Calculated properties

When CaPd7 (Fm-3m) is calculated with r2SCAN, the volume is 15.8 Å³ per atom.
We ran HSE06 on the Mg-Pt-Sn compound MgPt6Sn (No. 123) and found that its volume is 15.6 Å³ per atom.
We ran HSE06 on ordered NbW0.5Mo4.5 (No. 71) and found that its volume is 15.8 Å³ per atom.
When strontium iridium germanide (SrIrGe3) (No. 42) is calculated with PBEsol, the volume is 19.9 Å³ per atom.
When barium palladium platinum telluride (Ba4Pd3PtTe4) (No. 5) is calculated with HSE06, the volume is 29.3 Å³ per atom.
When Mg2Zn3Se4Te (R3m) (-3.6% uniaxial strain along [1-100]) is calculated with PBEsol, the volume is 24.7 Å³ per atom.
We ran r2SCAN on Al5N4P (Imm2) and found that its volume is 12.0 Å³ per atom.
When Be4Se3S (Amm2) is calculated with HSE06, the volume is 17.1 Å³ per atom.
We ran optPBE-vdW on the Mo-Ru-Ir-Al compound MoRu2IrAl2 (No. 107) and found that its volume is 14.1 Å³ per atom.
We ran PET-MAD-S 1.6+D3(BJ) (machine-learned potential) on BaSrAg2SbAs (No. 12) and found that its volume is 27.5 Å³ per atom.
When BaClBr (No. 166) is calculated with HSE06, the volume is 35.8 Å³ per atom.
When the W-Ni compound WNi2 (No. 63) is calculated with PBEsol, the volume is 12.0 Å³ per atom.
We ran WC on sodium indium oxide (Na5InO4) (No. 12) and found that its volume is 15.8 Å³ per atom.
We ran LDA on zirconium scandium carbide (Zr4Sc2C3) (No. 12) and found that its volume is 16.4 Å³ per atom.
We ran r2SCAN on sodium rhodium selenide (NaRhSe2) (No. 166) and found that its volume is 20.4 Å³ per atom.
When Cd2Zn5S5Te2 (No. 160) is calculated with r2SCAN, the volume is 23.7 Å³ per atom.